{"formula": "CrAgSrTe3", "sg": "P2_1/m", "xc": "PET-OMat-S (machine-learned potential)", "remark": "without LO-TO splitting", "ω_max(Γ) [1/cm]": 204}
{"formula": "Ga4NP2Sb", "sg": "P3m1", "xc": "MACE-MPA-0 (machine-learned potential)", "remark": "without LO-TO splitting", "ω_max(Γ) [1/cm]": 484}
{"formula": "MgSeO4", "sg": "I-4", "xc": "r2SCAN", "remark": "without LO-TO splitting", "ω_max(Γ) [1/cm]": 915}
{"formula": "VNi2P3", "sg": "Pmc2_1", "xc": "MACE-MPA-0 (machine-learned potential)", "remark": "without LO-TO splitting", "ω_max(Γ) [1/cm]": 349}
{"formula": "Bi4Sc5Te", "sg": "I4/m", "xc": "PET-MAD-S 1.6 (machine-learned potential)", "remark": "without LO-TO splitting", "ω_max(Γ) [1/cm]": 181}
{"formula": "Pt4Co", "sg": "I4/m", "xc": "PBEsol", "remark": "without LO-TO splitting", "ω_max(Γ) [1/cm]": 187}
{"formula": "RuMo8", "sg": "I4/mmm", "xc": "PBEsol", "remark": "without LO-TO splitting", "ω_max(Γ) [1/cm]": 249}
{"formula": "ZrMo3C2N2", "sg": "C2/m", "xc": "PBEsol", "remark": "without LO-TO splitting", "ω_max(Γ) [1/cm]": 683}
{"formula": "Nb2TiGe6", "sg": "C222", "xc": "MACE-MPA-0 (machine-learned potential)", "remark": "without LO-TO splitting", "ω_max(Γ) [1/cm]": 270}
{"formula": "Ga2Rh2Sr", "sg": "P4/nmm", "xc": "PBEsol", "remark": "without LO-TO splitting", "ω_max(Γ) [1/cm]": 238}
{"formula": "RuCaO3", "sg": "R-3c", "xc": "PBEsol", "remark": "without LO-TO splitting", "ω_max(Γ) [1/cm]": 641}
{"formula": "GaAl3AsSb3", "sg": "P3m1", "xc": "PBEsol", "remark": "without LO-TO splitting", "ω_max(Γ) [1/cm]": 346}